Calculated properties

With transition-state theory on RPBE with r2SCAN+rVV10's prefactor, we obtain for a single Mo adatom on Cu(100) with Si in a quarter of its top layer (remark: not checked against measurements; the adatom is metastable, as it's lower once it enters or rearranges the surface; functionals disagree on its spin; the added element's arrangement is assumed) a rate constant k_hop(25 °C) per path, easiest direction of 0.00016 s⁻¹, a rate constant k_hop(100 °C) per path, easiest direction of 0.32 s⁻¹, a rate constant k_hop(250 °C) per path, easiest direction of 1800 s⁻¹ and a rate constant k_hop(400 °C) per path, easiest direction of 220000 s⁻¹. With transition-state theory on RPBE with r2SCAN+rVV10's prefactor, we obtain for a single Cu adatom on two layers of pseudomorphic Pt on Ru(0001) (remark: not checked against measurements; the added element's arrangement is assumed) a rate constant k_hop(25 °C) per path, easiest direction of 1.2e+10 s⁻¹, a rate constant k_hop(100 °C) per path, easiest direction of 3.5e+10 s⁻¹ and a rate constant k_hop(250 °C) per path, easiest direction of 1.2e+11 s⁻¹.